| Crystal | Symmetry | System | Functional | Remark | Work function [eV] |
|---|---|---|---|---|---|
| WRh2Co | - | (100)-oriented film, film thickness ca. 8 Å, {0001} surface in the underlying hexagonal setting | DFT (r2SCAN) | doubtful | 5.18 |
| Sr6SiSn2 | P-62m | (10-10) surface, 22.4 Å film | DFT (r2SCAN) | - | 2.24 |
| YWN2 | Pnma | (001) face, d_slab = 10.4 Å | vdW-DF | - | 4.08 |
| AgAl | - | (100) film, about 9 Å thick ({110} on the underlying cubic axes), with In for the outermost Al | DFT (LDA) | - | 4.18 |
| NaCeSe2 | R-3m | (11-20) face, d_slab = 12.7 Å | PBEsol+SOC | - | 2.96 |
| Zr3GeO | Cmcm | (110) surface, 6.7 Å film | r2SCAN+D3(BJ) | - | 3.48 |
| Ta2CS2 | - | two-dimensional (2D) nanosheet | DFT (r2SCAN) | - | 5.49 |
| Hf3PtAl3Ge2 | P-62m | (10-10) face, d_slab = 5.9 Å | DFT-PBEsol | - | 3.62 |
| Sr3InAlSi2 | Imm2 | (010) surface, 4.8 Å film | DFT-PBEsol | - | 2.44 |
| CaMgLa2 | P4/mmm | (110) face, d_slab = 5.7 Å | DFT (r2SCAN) | - | 3.07 |
| ZrMn2P2 | I4/mmm | (100) face, d_slab = 7.6 Å | DFT (LDA) | doubtful | 4.71 |
| Ta4Ga2C | - | (100)-oriented film, thickness ≈ 7 Å, indices referred to the ordered cell, Ti substituted for the outermost Ta | DFT-PBEsol | - | 4.23 |
| Zr2Ti3Ge4 | P2_1/c | (010) face, d_slab = 6.9 Å | r2SCAN+D3(BJ)-ATM | - | 3.28 |
| Fe3Co2Pd | P4/mmm | (101) surface, 10.4 Å film | hybrid DFT (HSE06) | - | 4.14 |
| Ir2Sn3 | C2/c | (010) face, d_slab = 6.0 Å | DFT-PBEsol | - | 4.51 |
| Hf2Ti2VSe10 | C2/m | two-dimensional (2D) nanosheet, 1L nanosheet | r2SCAN+D3(BJ)-ATM | - | 5.80 |
| VRh2Ga | P4/mmm | (110) face, d_slab = 7.9 Å | DFT (r2SCAN) | - | 4.71 |
| MoGeSi | P4/nmm | (100) face, d_slab = 6.8 Å | r2SCAN+SOC | - | 4.74 |
| TaW2MoN4 | P-6m2 | (11-20) face, d_slab = 5.7 Å | HSEsol+SOC | - | 4.08 |
| V3CrAl2C2 | P3m1 | (11-20) surface, 7.2 Å film | DFT (r2SCAN) | - | 3.89 |
| Mn2ZrGe2 | I4/mmm | (100) face, d_slab = 7.5 Å | DFT (LDA) | - | 4.41 |
| TaMo3S4Se4 | - | Te_S (site 2 of 4) in a sheet, site fraction 1/12 | r2SCAN+SOC | doubtful | 5.46 |
| Fe5Co4Pd | P4/m | (110) surface, 9.0 Å film | DFT (r2SCAN) | - | 4.04 |
| FeCoSi | Pnma | (010) surface, 7.4 Å film | vdW-DF2 | - | 5.12 |
| TiMo | Pmmn | (010) face, d_slab = 11.0 Å | DFT-PBEsol | - | 3.62 |
| SrGa6 | P4/nbm | (101) surface, 9.5 Å film | DFT (r2SCAN) | doubtful: the cells may differ in a second way, such as a distortion that only some of them made, so their differences needn't come from the stated change | 3.83 |
| Tl2RuCl2Br4 | C2/m | (110) face, d_slab = 5.7 Å | DFT-PBEsol | - | 5.83 |
| ZrPd6Au2 | C2/m | (100) face, d_slab = 16.8 Å | hybrid DFT (HSE06) | - | 4.73 |
| Zr2TiNb2N5 | I4mm | (110) face, d_slab = 4.4 Å | DFT (r2SCAN) | - | 2.79 |
| CeOsSi3 | I4mm | (100) face, d_slab = 8.3 Å | mBEEF | - | 4.36 |
| InCrO2 | R-3m | (11-20) face, d_slab = 6.0 Å | DFT-PBEsol | - | 4.01 |
| CaVAs2O8 | C2/m | (100) face, d_slab = 12.0 Å | HSEsol | - | 6.86 |